Simulation summary

The etch step *InF + *O + HF(g) + H2O(g) → *InF-F + *O-H + H2O(g) (HF splitting its H-F bond over InF and O, with H2O as the proton's relay) on fluorinated (111) surface of bixbyite In2O3 bearing 3.4 bridging fluorine atoms per square nanometer (at a site with one In that starts bonded to O at 2.15, O at 2.16, O at 2.20, O at 2.25, O at 2.27 and F at 2.28 Å, 1.78 nm² cell) was studied in HSE06-D3(BJ)//r2SCAN+rVV10 (remark: not checked against measurements; other bonds change too; the path is probably at a poor site; the product isn't quite the equation's), where its net energy change from isolated reactants to isolated products equals -1.09 eV, its reaction energy from separated reactants to adsorbed products equals -1.53 eV and its desorption energy of the gas-phase product equals 0.45 eV. Within r2SCAN+rVV10//rev-vdW-DF2, the reaction IrF6* + AlI2* → IrF5* + AlFI2* on the Al/Ir-terminated IrAl(110) surface (remark: this method puts whole depositions too far uphill; the surface itself rearranges) is found to have a ΔEr (each adsorbed species calculated separately) of -3.42 eV. Rh(CF3C(O)CC(CF3)O)(CO)2(a) → Rh(CO)2(a) + CF3C(O)CC(CF3)O(a) on rhodium (111) was studied in RPBE//rev-vdW-DF2 (remark: this method puts whole depositions too far uphill), where its ΔEr (each adsorbed species calculated separately) equals -0.29 eV. The etch step (*Si)2(*SiCl)GeCl → the surface without it + GeCl2(g) (GeCl2 leaving, with its neighbour's Cl) on Si0.5Ge0.5(100)-(2×1), with one Cl on each dimer atom (at a site where one Ge atom starts bonded to Cl at 2.16, Si at 2.40, Si at 2.41, Si at 2.46 Å, 1.22 nm² cell) was studied in RPBE//r2SCAN+rVV10 (remark: not checked against measurements; one random arrangement of the alloy), where its reaction energy with products at infinite separation, best site found equals 3.32 eV. The reaction C2H5* → H* + C2H4(g) (β-hydride elimination; the group's β H atom goes to the Si atom that bore the alkyl) at the two atoms of one dimer (Si-C2H5 and Si-H) on otherwise H-terminated Si(001)-(2×1) (A = 2.36 nm² per surface cell) was studied in RPBE//r2SCAN+rVV10 (remark: not checked against measurements), where its ΔE_rxn (separated products) equals 1.03 eV, its E_rxn, adsorbed final state, no desorption equals 1.15 eV and its desorption energy of the gaseous product equals -0.12 eV. the reaction cyclo[C(CHCH2)CHCHCHCH]* → cyclo[C(CHCH)CHCHCHCH]* + H* on Co(0001) was studied in r2SCAN+rVV10//rev-vdW-DF2 (remark: not checked against measurements), where its ΔEr (each adsorbed species calculated separately) equals -0.10 eV. Within optB88-vdW//rev-vdW-DF2, WOF2(ads) → WOF(ads) + F(ads) on the W(110) surface (remark: this method puts whole depositions too far uphill) is found to have a ΔEr (each adsorbed species calculated separately) of -0.29 eV. Within RPBE//rev-vdW-DF2, the dissociation of Ni(CH3N(CH2)CH2CH2N(CH3)CH3)Cl2* into NiCl2* and CH3N(CH2)CH2CH2N(CH3)CH3* on Al/Ni-terminated NiAl(110) (remark: this method puts whole depositions too far uphill) is found to have a ΔEr (each adsorbed species calculated separately) of -0.36 eV. Within RPBE//rev-vdW-DF2, the cleavage of adsorbed SiHOCH(CH2N(CH3)2)(CH3) into surface-bound 1-dimethylamino-2-propoxide and SiH on the silicon-terminated (111) face of NiSi2 (dmap: 1-dimethylamino-2-propoxide) (remark: not checked against measurements) is found to have a ΔEr (each adsorbed species calculated separately) of -0.44 eV. SiCH3* dissociation to CH3* + Si* at the Si-terminated CoSi2(111) surface was studied in rev-vdW-DF2 (remark: not checked against measurements), where its ΔEr (each adsorbed species calculated separately) equals 0.38 eV. The reaction Ru(chd)(CO)3 → C9H7O3Ru* + H* (by C-H scission, on the surface's metal atoms; Ru(chd)(CO)3 = tricarbonyl(1,3-cyclohexadiene)ruthenium) on clean TiN(100) surface (A = 1.16 nm² per cell) was studied in rev-vdW-DF2//r2SCAN+rVV10 (remark: not checked against measurements), where its energy change from isolated reactants to adsorbed products, surface annealed equals -0.69 eV. Within RPBE//rev-vdW-DF2, the reaction HCl* → Cl* + H* on Mo(110) precovered with 8.9 Cl per nm² (1.12 nm² cell) (remark: not checked against measurements; the layer rearranges into a higher form than its reference, and a lower one may exist) is found to have a ΔEr (each adsorbed species calculated separately) of 0.27 eV. splitting of chemisorbed AlClI2 into adsorbed AlClI and an iodine adatom on Al-terminated Al3Ta(110) was studied in r2SCAN+rVV10//rev-vdW-DF2 (remark: this method puts whole depositions too far uphill), where its ΔEr (each adsorbed species calculated separately) equals 0.37 eV. Within rev-vdW-DF2, CHC(CF3)O(ads) → CHC(CF2)O(ads) + F(ads) on the Cu(111) surface (remark: not checked against measurements) is found to have a ΔEr (each adsorbed species calculated separately) of 0.81 eV. The etch step XeF2(g) → F (on 3 Ta) + XeF (on 3 Ta) (XeF2 breaking its Xe-F bond) on clean Ta(110) (surface area of 1.23 nm² per cell) was studied in rev-vdW-DF2//r2SCAN+rVV10 (remark: not checked against measurements), where its reaction energy ΔEr from the isolated reactants to the product equals -4.14 eV. The reaction RuCpEt(CO)2 → Ru(C5H5)Et(CO)* + CO (RuCpEt(CO)2 = dicarbonyl(cyclopentadienyl)(ethyl)ruthenium) at a full inhibitor layer of bis(dimethylamino)dimethylsilane (bound by SiMe2(NMe2)2 + H* → SiC4H12N* + C2H7N; 0.7 per nm²) on methylated a-SiO2 representing SiOCH, with surface densities of 2.8 nm⁻² for Si-CH3 and 1.4 nm⁻² for OH (A = 1.45 nm² per cell) was studied in optB88-vdW//r2SCAN+rVV10 (remark: not checked against measurements; one patch of a glass that a learned potential made; the slab may have a lower form), where its reaction energy with the products still adsorbed, referenced to the separated reactants equals 1.64 eV and its E(separated products) − E(separated reactants) equals 1.68 eV. Within r2SCAN+rVV10//rev-vdW-DF2, the step Al(CH3)(ad) + H(ad) → CH4(ad) + Al(ad) on the Ru (10-15) facet (remark: this method puts whole depositions too far uphill) is found to have a ΔEr (each adsorbed species calculated separately) of 0.16 eV. the reaction Ti(N(CH3)2)* → Ti* + N(CH3)2* on Al-terminated Al3Ti(110) was studied in rev-vdW-DF2 (remark: this method puts whole depositions too far uphill; the program warned about an electronic state), where its ΔEr (each adsorbed species calculated separately) equals 0.42 eV. Within rev-vdW-DF2, the surface reaction AlBrI3_ads → AlI3_ads + Br_ads on Al3Sc(111), Al/Sc termination (remark: this method puts whole depositions too far uphill) is found to have a ΔEr (each adsorbed species calculated separately) of -0.89 eV. The reaction SiH2Cl* → SiH2* + Cl* (decomposition of an adsorbed fragment; the group's Cl moves to a surface Ge atom that is three or more bonds from its site, and its Si atom bonds to a surface Ge atom that is two bonds from its site) at the two atoms of one dimer (Ge-SiH2Cl and Sn-Cl) on Ge(001)-(2×1), bare except at the reaction site (A = 2.56 nm² per surface cell) was studied in r2SCAN+rVV10 (remark: not checked against measurements; a state with two lone dangling bonds may have a lower, spin-polarized form; other bonds change too), where its reaction energy (ΔE_rxn) equals 0.47 eV. Within r2SCAN+rVV10, the reaction OH* + HCOOH → O2CH* + H2O on OH-terminated amorphous Al2O3 (7.2 OH nm⁻²) (A = 1.11 nm² per cell) (remark: not checked against measurements; one patch of a glass that a learned potential made; other bonds change too; the slab has a lower form) is found to have an E(separated products) − E(separated reactants) of -0.17 eV and a desorption energy of the gaseous by-product of 1.17 eV. The reaction H* + H* → H2(g) (recombinative desorption) at two top atoms that surface each other across a trough (Ga-H and As-H) on otherwise adsorbate-free GaAs(110) surface (A = 1.35 nm² per surface cell) was studied in r2SCAN+rVV10 (remark: not checked against measurements), where its ΔE_rxn (separated products) equals -0.20 eV, its E_rxn, adsorbed final state, no desorption equals -0.28 eV and its desorption energy of the gaseous product equals 0.08 eV. The reaction [C4H9O3P]H* + Hf(NMe2)4 → [C4H9O3P]Hf(NMe2)3* + HNMe2 (Hf(NMe2)4 = tetrakis(dimethylamido)hafnium) at a full inhibitor layer of butylphosphonic acid (bound by BuPO3H2 + OH* → PC4H10O3* + H2O; 4.7 per nm²) on OH-terminated amorphous Ta2O5 (4.7 OH nm⁻²) (A = 1.27 nm² per cell) was studied in ωB97M-V//r2SCAN+rVV10 (remark: not checked against measurements; one patch of a glass that a learned potential made; the slab has a lower form), where its reaction energy with the products still adsorbed, referenced to the separated reactants equals -0.12 eV. Within r2SCAN+rVV10, the reaction N-H* + Ru(dmbd)(CO)3 → N-Ru(CO)3(dmbd·H)* (Ru(dmbd)(CO)3 = tricarbonyl(2,3-dimethylbutadiene)ruthenium) on AlN(0001) fully covered by NH2 and NH3 in a 3:1 ratio, one per top Al site (A = 1.00 nm² per cell) (remark: not checked against measurements; includes a surface proton's move; the polar slab has an unscreened field) is found to have a reaction energy with the products still adsorbed, referenced to the separated reactants of 1.79 eV. the reaction SiI* → I* + Si* on Si-terminated C49-TiSi2(021) (axes a < c < b) was studied in RPBE//rev-vdW-DF2 (remark: not checked against measurements), where its ΔEr (each adsorbed species calculated separately) equals -0.04 eV. Within RPBE//rev-vdW-DF2, NH3_ads + F_ads → NH2_ads + HF_ads on the Si termination of hexagonal MoSi2(10-11) (remark: not checked against measurements) is found to have a ΔEr (each adsorbed species calculated separately) of 0.68 eV. Within r2SCAN+rVV10//rev-vdW-DF2, the Mo(NH)Cl(a) + H(a) → Mo(NH)(a) + HCl(a) step on a β-Mo2N(001) slab with both Mo and N in the terminating layer (remark: this method puts whole depositions too far uphill; the program warned about an electronic state) is found to have a ΔEr (each adsorbed species calculated separately) of 3.05 eV. the dissociation of Ta(HN(CH3)2)(NH)* into Ta(NH)* and HN(CH3)2* on N-terminated ε-TaN(10-11) was studied in RPBE//rev-vdW-DF2 (remark: this method puts whole depositions too far uphill), where its ΔEr (each adsorbed species calculated separately) equals -0.18 eV. Within r2SCAN+rVV10//rev-vdW-DF2, the reaction CH3CHCH* → CH2CHCH* + H* on Si-terminated TaSi2(10-12) (remark: not checked against measurements) is found to have a ΔEr (each adsorbed species calculated separately) of -0.20 eV. Within rev-vdW-DF2, the reaction cyclo[C(CH3)(Si)CHCHCHCH]* → (MeCp)* + Si* on Si-terminated PtSi(011) (axes b < a < c) (remark: not checked against measurements) is found to have a ΔEr (each adsorbed species calculated separately) of 0.09 eV. AlCl2I(ads) → AlClI(ads) + Cl(ads) on Al-terminated γ-TiAl(110) was studied in r2SCAN+rVV10//rev-vdW-DF2 (remark: this method puts whole depositions too far uphill; the slab's lower magnetic state isn't used), where its ΔEr (each adsorbed species calculated separately) equals 0.16 eV. SiCl* + H* → HCl* + Si* on NiSi (111), mixed Ni–Si terminated surface was studied in RPBE//rev-vdW-DF2 (remark: not checked against measurements), where its ΔEr (each adsorbed species calculated separately) equals 1.50 eV.